an isolated system of one neutral helium atom and one neutral sulfur atom (zero of energy at infinitely separated atoms, lowest electronic state obtained) was studied in scalar-relativistic r2SCAN (remark: not checked against measurements), where its interaction energy (0.6 Å apart) equals 63.85 eV, its interaction energy (0.7 Å apart) equals 35.79 eV, its interaction energy (0.8 Å apart) equals 20.32 eV, its interaction energy (0.9 Å apart) equals 11.79 eV, its interaction energy (1 Å apart) equals 7.118 eV and its interaction energy (1.1 Å apart) equals 4.579 eV.
Within optB88-vdW//r2SCAN+rVV10, the reaction [C5H7O2]* + HfCp(NMe2)3 → NMe2* + [C5H7O2]Hf(C5H5)(NMe2)2* (HfCp(NMe2)3 = (cyclopentadienyl)tris(dimethylamido)hafnium) at a full inhibitor layer of acetylacetone (enol) (bound by Hacac → C5H7O2* + ½ H2; 2.7 per nm²) on clean Cu(111) (in-plane cell area 1.48 nm²) (remark: not checked against measurements; an unconfirmed saddle) is found to have a transition-state energy (relative to the separated reactants) of 0.64 eV and an activation barrier (from the adsorbed state) of 1.66 eV.